Computed values

Compound	Symmetry	System	Theory	Result
Al2Cu4Ni	R3m	+2.25% biaxial strain parallel to (0001), zero out-of-plane strain	DFT (PBE)	mean distance to the nearest neighbour 2.562 Å; shortest distance from Ni to its first shell of neighbours 2.472 Å; longest distance from Ni to its first shell of neighbours 2.743 Å
B3As2Sb	P3m1	-2.4% [0001] uniaxial strain, lateral dimensions fixed	DFT (PBEsol)	mean distance to the nearest neighbour 2.066 Å; shortest distance from As to its first shell of neighbours 2.018 Å; longest distance from As to its first shell of neighbours 2.113 Å
GaAl4P5	Imm2	on the lattice of GaAl4As5	DFT (PBEsol)	mean distance to the nearest neighbour 2.458 Å; mean distance from the P site to its 4 nearest neighbours 2.459 Å
zeta phase Zn13Fe	-	sheared by +3% between the [100] and [010] axes	DFT (PBEsol)	mean distance to the nearest neighbour 2.526 Å; shortest distance from Fe to its first shell of neighbours 2.506 Å; longest distance from Fe to its first shell of neighbours 2.576 Å
Ti2ZrHfSi8	C222	sheared by +3.6% between the [100] and [001] axes	DFT (PBEsol)	mean distance to the nearest neighbour 2.581 Å; shortest distance from Ti to its first shell of neighbours 2.602 Å; longest distance from Ti to its first shell of neighbours 2.882 Å
PtVSi	F-43m	lattice parameters set to VNiSi values	DFT (PBEsol)	mean distance to the nearest neighbour 2.347 Å; mean distance from the Pt site to its 8 nearest neighbours 2.347 Å
Ni4GeSi	Pmc21	-2.4% biaxial strain in the (100) plane, other dimensions held	DFT (PBEsol)	mean distance to the nearest neighbour 2.290 Å; shortest distance from Si to its first shell of neighbours 2.242 Å; longest distance from Si to its first shell of neighbours 2.618 Å
SnCuInAg	Pmn2_1	sheared by +2.4% between the [100] and [010] axes	DFT (PBEsol)	mean distance to the nearest neighbour 2.690 Å; shortest distance from Sn to its first shell of neighbours 2.712 Å; longest distance from Sn to its first shell of neighbours 3.354 Å